Calculations on the initial uptake of (cyclopentadienyl)tris(dimethylamido)hafnium after the inhibitor acetylacetone (enol) (100 Pa; a layer with a one-molecule gap in each cell wherever it stays) on bare Cu(111) versus amorphous SiO2 with 4.1 OH per nm² (precursor at 10 Pa) with transition-state theory on r²SCAN+rVV10 (no better than guessing on published processes) (remark: this method missed its lab check on sticking probabilities; first steps on ideal surfaces, not a film's selectivity; one patch of a glass that a learned potential made; the limits are for a further step that takes 1 s or no time; the slab has a lower form; this approach missed its lab check on selectivity; uptake on Cu(111) is rough) yield a lower bound on log10(r_uptake on Cu(111) / r_uptake on SiO2) at 150 °C of -19.5, a lower bound on log10(r_uptake on Cu(111) / r_uptake on SiO2) at 250 °C of -19.8, a lower bound on log10(r_uptake on Cu(111) / r_uptake on SiO2) at 350 °C of -20.0, an upper limit of log10 of the uptake rate on Cu(111) over that on SiO2 at 150 °C of -7.6, an upper limit of log10 of the uptake rate on Cu(111) over that on SiO2 at 250 °C of -7.9 and an upper limit of log10 of the uptake rate on Cu(111) over that on SiO2 at 350 °C of -8.1.